First-principles data

orthorhombic InF3 (space group Pnma) / r2SCAN meta-GGA / energy above hull (E_hull) 0.0 meV atom⁻¹ / atomisation energy per atom 4.06 eV/atom / mass per unit volume 4.61 g/cm^3 [experimental value: InF3 (R-3c): cohesive energy 4.31 eV per atom (heats of formation); InF3 (hexagonal, R-3c): density 4.39 g/cm³ (298 K)]
Ba2FeV2O9 (space group P21/m) / r²SCAN+U / energy above hull (E_hull) 43 meV atom⁻¹ / mass per unit volume 4.58 g/cm^3